First-principles data

harmonic transition-state theory on r2SCAN+rVV10//rev-vdW-DF2 run on reaction CoCp(CO)2* → Co(cyclo[CCHCHCHCH])(CO)2* + H* on Co/Si-terminated CoSi(100) precovered with 2.6 N(CH3)2 per nm², in-plane cell area 1.56 nm² (remark: the same calculation in rev-vdW-DF2 missed its lab check on clean surfaces' barriers; the slab's lower magnetic state isn't used; may be too fast, as any rise to the separated fragments isn't counted) finished: log10 of the reactive sticking coefficient at 300 °C, neglecting site blocking by the layer = 0.0
harmonic transition-state theory on optB88-vdW//rev-vdW-DF2 run on reaction Ru(PhEt)(chd)* → Ru(cyclo[CH2CHCHCHCHCH])(PhEt)* + H* on Ru(0001) precovered with 7.5 CO per nm², 1.59 nm² cell, PhEt: ethylbenzene, chd: 1,3-cyclohexadiene (remark: the same calculation in rev-vdW-DF2 missed its lab check on clean surfaces' barriers; any barrier to entering the layer is left out; may be too fast, as any rise to the separated fragments isn't counted) finished: log10 of the reactive sticking coefficient at 300 °C, neglecting site blocking by the layer = 0.0
harmonic transition-state theory on r2SCAN+rVV10//rev-vdW-DF2 run on SiH3CH3(ads) → CH3(ads) + SiH3(ads) on Si-terminated WSi2(112) (tetragonal phase) precovered with 8.0×10¹⁴ Cl atoms/cm², in-plane cell area 1.24 nm² (remark: the same calculation in rev-vdW-DF2 missed its lab check on clean surfaces' barriers; the layer has a lower arrangement that the search missed; the surface itself rearranges; counts from the reactant's rearranged layer; the top may be too high, as its layer is in a higher form than the reactant's; may include a further rebuilding of the surface; only an estimate, as no saddle converged) finished: log10 of the reactive sticking coefficient at 300 °C, neglecting site blocking by the layer = -30.1
harmonic transition-state theory on optB88-vdW//rev-vdW-DF2 run on reaction Ir(EtCp)(cod)* → Ir(cod)* + (EtCp)* on Ir(211) precovered with 1.1 (EtCp) per nm², 1.82 nm² cell, cod: 1,5-cyclooctadiene (remark: the same calculation in rev-vdW-DF2 missed its lab check on clean surfaces' barriers; the barrier may be far too high, as the path may not begin at the reactant's lowest pose; the layer rearranges into a higher form than its reference, and a lower one may exist; the search may have missed a lower arrangement of the layer; the path may rise further; any barrier to entering the layer is left out; only an estimate, as no saddle converged; may be too fast, as any rise to the separated fragments isn't counted) finished: log10 of the reactive sticking coefficient at 300 °C, neglecting site blocking by the layer = 0.0
harmonic transition-state theory on rev-vdW-DF2 run on the reaction Si3H8* → SiH3SiHSiH3* + H* on Ni-terminated δ-Ni2Si(100) (axes b < a < c) precovered with 2.9 CH2CHCH2 per nm², 1.05 nm² cell (remark: this method missed its lab check on clean surfaces' barriers; the layer rearranges into a higher form than its reference, and a lower one may exist) finished: log10 of the reactive sticking coefficient at 300 °C, neglecting site blocking by the layer = 0.0
harmonic transition-state theory on RPBE//rev-vdW-DF2 run on surface step Mo(C6H6)2* → Mo(C6H6)* + C6H6* on Si-terminated tetragonal MoSi2(112) with a preadsorbed N(CH3)2 coverage of 3.6 nm⁻², in-plane cell area 1.65 nm² (remark: the barrier may be too high, as the path starts above the reactants' lowest state; only an estimate, as no saddle converged; may be too fast, as any rise to the separated fragments isn't counted) finished: log10 of the reactive sticking coefficient at 300 °C, neglecting site blocking by the layer = -44.9
harmonic transition-state theory on r2SCAN+rVV10//rev-vdW-DF2 run on SiH2I2* scission to SiH2I* + I* on Si-terminated IrSi (011) (axis convention b < a < c) precovered by 5.1 F nm⁻², in-plane cell area 1.57 nm² (remark: the same calculation in rev-vdW-DF2 missed its lab check on clean surfaces' barriers; any barrier to entering the layer is left out) finished: log10 of the reactive sticking coefficient at 300 °C, neglecting site blocking by the layer = -1.3
harmonic transition-state theory on r2SCAN+rVV10//rev-vdW-DF2 run on the reaction Si2H6* → 2 SiH3* on Rh(211) precovered with 5.6 Cl per nm², 1.07 nm² cell (remark: the same calculation in rev-vdW-DF2 missed its lab check on clean surfaces' barriers; the path may rise further; any barrier to entering the layer is left out; only an estimate, as no saddle converged; the slab's lower magnetic state isn't used) finished: log10 of the reactive sticking coefficient at 300 °C, neglecting site blocking by the layer = -0.3
harmonic transition-state theory on optB88-vdW//rev-vdW-DF2 run on SiH3CH3* → SiH2CH3* + H* on F-precovered, Si-terminated NbSi2(10-12) (16.3 F/nm²), in-plane cell area 1.53 nm² (remark: the same calculation in rev-vdW-DF2 missed its lab check on clean surfaces' barriers; the layer has a lower arrangement that the search missed; the surface itself rearranges; the layer rearranges into a higher form than its reference, and a lower one may exist; may include a further rebuilding of the surface) finished: log10 of the reactive sticking coefficient at 300 °C, neglecting site blocking by the layer = -15.0
harmonic transition-state theory on r2SCAN+rVV10//rev-vdW-DF2 run on elementary step Mo(CH2CHCHCH2)3* → Mo(CH2CHCHCH2)2(CH2CHCHCH)* + H* on O-covered Mo(110) with 11.4 preadsorbed O atoms per nm², in-plane cell area 1.75 nm² (remark: the same calculation in rev-vdW-DF2 missed its lab check on clean surfaces' barriers; the layer has a lower arrangement that the search missed; a lower path may have been missed; any barrier to entering the layer is left out; may be too fast, as any rise to the separated fragments isn't counted) finished: log10 of the reactive sticking coefficient at 300 °C, neglecting site blocking by the layer = 0.0
harmonic transition-state theory on rev-vdW-DF2 run on fragmentation of surface-bound Ru(CO)4 into Ru(CO)3 and CO adsorbates on Al-terminated RuAl(100) after preadsorption of 13.0 × 10¹⁴ H atoms/cm², in-plane cell area 1.07 nm² (remark: this method missed its lab check on clean surfaces' barriers; the saddle has no imaginary mode on a rigid slab; the layer rearranges into a higher form than its reference, and a lower one may exist; may be too fast, as any rise to the separated fragments isn't counted) finished: log10 of the reactive sticking coefficient at 300 °C, neglecting site blocking by the layer = 0.0
harmonic transition-state theory on rev-vdW-DF2 run on Al(C2H5)3* → Al(C2H5)2* + C2H5* over Al3Sc(111) terminated by Al and Sc, cyclopentadienyl precoverage 2.5 nm⁻², in-plane cell area 2.03 nm² (remark: this method missed its lab check on clean surfaces' barriers; any barrier to entering the layer is left out; may be too fast, as any rise to the separated fragments isn't counted) finished: log10 of the reactive sticking coefficient at 300 °C, neglecting site blocking by the layer = -1.5
harmonic transition-state theory on r2SCAN+rVV10//rev-vdW-DF2 run on formation of AlI2* and I* from AlI3* on the Al/Ir-terminated IrAl(110) slab at an initial coverage of 15.6 Ir* per nm², in-plane cell area 1.02 nm² (remark: the same calculation in rev-vdW-DF2 missed its lab check on clean surfaces' barriers; may be too fast, as any rise to the separated fragments isn't counted) finished: log10 of the reactive sticking probability at 300 °C = 0.0
harmonic transition-state theory on r2SCAN+rVV10//rev-vdW-DF2 run on SiH2I2* → SiHI2* + H* on O-precovered, Si-terminated Mo3Si(110) (17.0 O/nm²), in-plane cell area 1.35 nm² (remark: the same calculation in rev-vdW-DF2 missed its lab check on clean surfaces' barriers; the layer has a lower arrangement that the search missed; the barrier may be too high, as the path starts above the reactants' lowest state; the saddle has no imaginary mode on a rigid slab; the surface itself rearranges; counts from the reactant's rearranged layer; the top may be too high, as its layer is in a higher form than the reactant's; the search may have missed a lower arrangement of the layer; may include a further rebuilding of the surface; any barrier to entering the layer is left out; the saddle is mainly another motion than the bond's breaking) finished: log10 of the reactive sticking coefficient at 300 °C, neglecting site blocking by the layer = -2.5
harmonic transition-state theory on r2SCAN+rVV10//rev-vdW-DF2 run on reaction NiCp(NO)* → Ni(NO)* + (Cp)* on Ni/Si-terminated NiSi(111) precovered with 5.2 Cl per nm², in-plane cell area 1.16 nm² (remark: the same calculation in rev-vdW-DF2 missed its lab check on clean surfaces' barriers; the saddle has no imaginary mode on a rigid slab; the surface itself rearranges; the layer rearranges into a higher form than its reference, and a lower one may exist; the search may have missed a lower arrangement of the layer; a lower path may have been missed; DFT didn't follow the whole path; may be too fast, as any rise to the separated fragments isn't counted) finished: log10 of the reactive sticking coefficient at 300 °C, neglecting site blocking by the layer = -5.8
harmonic transition-state theory on rev-vdW-DF2 run on reaction Al(CH3)2Cl* → Al(CH3)2* + Cl* on Al-terminated θ-CuAl2(001) precovered with 3.8 (Cp) per nm², in-plane cell area 1.83 nm² (remark: this method missed its lab check on clean surfaces' barriers; the barrier may be far too high, as the path may not begin at the reactant's lowest pose; the surface itself rearranges; the layer rearranges into a higher form than its reference, and a lower one may exist; the search may have missed a lower arrangement of the layer; any barrier to entering the layer is left out; only an estimate, as no saddle converged; may be too fast, as any rise to the separated fragments isn't counted) finished: log10 of the reactive sticking coefficient at 300 °C, neglecting site blocking by the layer = -7.9
harmonic transition-state theory on optB88-vdW//rev-vdW-DF2 run on reaction SiH2I2* → SiH2I* + I* on Si-terminated PtSi(011) (axes b < a < c) precovered with 6.3 I per nm², in-plane cell area 1.58 nm² (remark: the same calculation in rev-vdW-DF2 missed its lab check on clean surfaces' barriers; the barrier may be too high, as the path starts above the reactants' lowest state; the layer rearranges into a higher form than its reference, and a lower one may exist) finished: log10 of the reactive sticking coefficient at 300 °C, neglecting site blocking by the layer = -16.0
harmonic transition-state theory on optB88-vdW//rev-vdW-DF2 run on the reaction Ni(iPr-amd)2* → Ni(CH3CH(CH3)NC(CH3)NC(CH3)CH3)(iPr-amd)* + H* on Al/Ni-terminated NiAl(110) precovered with 8.5 H per nm², 1.64 nm² cell, iPr-amd: N,N'-diisopropylacetamidinate (remark: the same calculation in rev-vdW-DF2 missed its lab check on clean surfaces' barriers; the barrier may be far too high, as the path may not begin at the reactant's lowest pose; the surface itself rearranges; any barrier to entering the layer is left out; may be too fast, as any rise to the separated fragments isn't counted) finished: log10 of the reactive sticking coefficient at 300 °C, neglecting site blocking by the layer = 0.0